Within r2SCAN meta-GGA, CaCuSn3 (131) in Cmmm, #65 is found to have a workfunction of 4.0 eV.
The (114) surface of HfPd4In3 in I4/mmm was studied in r2SCAN meta-GGA, where its workfunction equals 4.4 eV.
AuZn4 (301) in I4/m, #87 was studied in r2SCAN meta-GGA, where its workfunction equals 4.4 eV.
Within r2SCAN meta-GGA, NiZnGa (112) in P42/mmc, #131 (NM calculation) is found to have a workfunction of 4.6 eV.
Within r2SCAN meta-GGA, La2SbO (110) in P4/nmm, #129 is found to have a workfunction of 2.1 eV.
tetragonal tungsten silicide (101) was studied in r2SCAN meta-GGA, where its workfunction equals 5.1 eV. Experimentally, WSi2 (I4/mmm) has a work function of 4.7 eV (300 K).
The (101) surface of Sr2NbO4 in I4/mmm was studied in r2SCAN meta-GGA, where its workfunction equals 2.5 eV.
Nb3Tc (103) in P4/mmm, #123 was studied in r2SCAN meta-GGA, where its workfunction equals 4.2 eV.
The (331) facet of Pd (palladium) was studied in r²SCAN+rVV10, where its workfunction equals 5.0 eV. Experimentally, Pd (Fm-3m) has a work function of 5 eV (photoelectric).
Within GGA-PBEsol, Zr3Si (111) in P42/n, #86 is found to have a workfunction of 3.6 eV.
Zr5TaSi4 (310) in P4/m, #83 was studied in r2SCAN meta-GGA, where its workfunction equals 3.8 eV.
Within r2SCAN meta-GGA, Ca3Pd4As4 (411) in Immm, #71 is found to have a workfunction of 3.8 eV.